crystal; space group; case; functional; remark; result
GePd4; P4/nbm, No. 125; -; PBEsol+SOC; -; ΔEf -0.30 eV atom⁻¹
AuCs4H3; Fmmm, No. 69; Fmmm-type ordering; DFT-PBEsol; -; energy per atom referenced to the Pmmm atomic arrangement 0.003 meV/atom
pyrochlore Lu2O7Pt2; -; -; revPBE0; -; theoretical bandgap energy 4.07 eV
VRuCoAg; Pmmm; -; DFT-PBEsol; "doubtful; without LO-TO splitting"; highest-frequency Γ mode without LO–TO splitting 258 cm-1